First-principles data

Task: estimate the r2SCAN with a full core hole result for an O atom (neighbours Ga at 1.85 Å (which has 4 O), Zn at 1.90 Å (4 O), In at 2.26 Å (6 O), In at 2.32 Å (6 O)) in amorphous InGaZnO4 (quenched sample no. 8, free of defects, convolved with a 1 eV broadening function, energies calibrated on the observed peak of ZnO) (remark: such values missed their lab check; a learned potential made the glass).
Answer: rising-edge energy at 0.25 Mb in the O K-edge absorption spectrum 532.52 eV, normalized first moment of the O K-edge XAS spectrum over 528–548 eV 538.63 eV, X-ray absorption peak energy Ep (O K edge, 1st of 4 peaks) 534.2 eV, energy of the 2nd of 4 peaks in the O K-edge XANES 538.0 eV, energy of the 3rd of 4 peaks in the O K-edge XAS spectrum 540.2 eV and O K-edge NEXAFS peak position (4th of 4) 544.7 eV